Simulation summary

When acetylacetone (enol) adsorbed on fluorinated monoclinic HfO2(001), with 7.6 bridging F per nm² (coverage 0.95 per nm², intact) is calculated with r2SCAN+rVV10 (remark: one of several forms of this termination; the surface is metastable, as it has a lower form), the shortest bond from adsorbate O to surface Hf is 2.20 Å, the largest O-H bond length change, adsorbed minus free molecule is -0.039 Å, the largest C-O bond length change, adsorbed minus free molecule is 0.023 Å and the largest-magnitude change in C-C bond length on adsorption (signed) is -0.018 Å.